Computed values

- monoclinic Ru$_{2}$CoNiSi$_{8}$ (C2/m, #12), +1% equibiaxial strain in (001): MACE-MPA-0 (machine-learned potential) elastic strain energy 2.225 meV/atom, mean biaxial stress (tension positive) 2.559 GPa
- trigonal tellurium, -0.75% equibiaxial strain in (10-10): PBE elastic strain energy 0.565 meV/atom, mean biaxial stress (tension positive) -0.338 GPa
- HfZrTiSe6, sheet, -2.4% biaxial strain in its plane: PET-OMAD-S (machine-learned potential) elastic strain energy 9.668 meV/atom, avg. in-plane σ$_{2D}$ (tension > 0) -1.751 N/m
- rhombohedral YLu$_{2}$ScO$_{6}$ (R3, #146), +0.5% equibiaxial strain in (11-20): r²SCAN elastic strain energy 0.328 meV/atom, mean biaxial stress (tension positive) 1.227 GPa
- In2SeS (P-6m2), +0.75% biaxial strain in the (0001) plane: PBEsol+D3(BJ) (remark: doubtful: it includes the strain energy of another functional's geometry) elastic strain energy 5.000 meV/atom
- monoclinic In$_{4}$GaAlP$_{6}$ (Cm, #8), under +2.25% shear between [001] and [010]: PET-OMAD-S (machine-learned potential) elastic strain energy 0.822 meV/atom, σ$_{shear}$ 0.489 GPa
- Bi2TeSe (P3m1), +1.5% biaxial strain in the (0001) plane: PBE+D3(BJ) elastic strain energy 2.820 meV/atom, mean biaxial stress (tension positive) 1.014 GPa
- tetragonal ordered Ca$_{0.5}$Sr$_{0.5}$O$_{2}$ (I422, #97), +1.5% strain applied along the [001] axis: vdW-DF2 elastic strain energy 2.029 meV/atom, σ (uniaxial, tension positive) 3.158 GPa
- trigonal ordered In$_{0.25}$Ga$_{0.75}$N (P3m1, #156), +0.5% equibiaxial strain in (0001): PET-OMAD-S (machine-learned potential) elastic strain energy 0.626 meV/atom, mean biaxial stress (tension positive) 1.637 GPa
- monoclinic BaCaAl$_{7}$Ga (P2, #3), +2% equibiaxial strain in (010): PBE elastic strain energy 4.961 meV/atom, mean biaxial stress (tension positive) 1.821 GPa
- rhombohedral CdZn$_{3}$S$_{2}$Se$_{2}$ (R3m, #160), -1.2% equibiaxial strain in (11-20): r²SCAN elastic strain energy 2.422 meV/atom, mean biaxial stress (tension positive) -1.440 GPa
- monoclinic Hf$_{4}$CN$_{3}$ (C2/m, #12), +3% equibiaxial strain in (001): PBE (remark: doubtful) elastic strain energy 34.13 meV/atom